Computed values

According to HISS, In_i near the a-HfO2/a-InGaZn4O7 interface (2.7 Å into the amorphous HfO2 from interface 1, bonded to 5 O at charge +3, bonded to 2 Hf + 3 O at charge +1) (remark: one site in one model; shallow levels aren't counted) has a stable charge across the gap of amorphous InGaZn4O7 of 3 e.
At the r²SCAN level, Ga-on-Al substitutional defect near the amorphous Al2O3/amorphous InGaZn4O7 heterointerface (z = 5.1 Å into a-Al2O3 (z = 0 at interface 2), bonding neighbors: 5 O) (remark: one site in one model; shallow levels aren't counted) shows a stable charge across the gap of amorphous InGaZn4O7 of 0.00 e.